r²SCAN with HSE06 band edges run on MgZn7Se8 [F-43m], Si_Zn defect, ordered-alloy host, defect on the 24g Wyckoff position with 4 Se neighbours (mean distance 2.46 Å), growth extreme that favours the defect, μ_Si − μ_Si(elemental) = 0 eV, μ_Zn − μ_Zn(elemental) = -0.85 eV (remark: not checked against measurements) finished: charge-state +2 formation energy (E_F at the VB maximum) = -1.21 eV, charge-state 0 formation energy (E_F at the VB maximum) = 2.27 eV
r²SCAN with HSE06 band edges + a hydrogenic model with r²SCAN's band mass run on GaAl3P4 [P-43m], Si_Al defect, ordered phase of the alloy, optimal growth conditions for incorporation, chemical potentials of -0.25 eV (Si) and -1.38 eV (Al) relative to their elemental references (remark: not checked against measurements) finished: charge-state 0 formation energy (E_F at the VB maximum) = 0.93 eV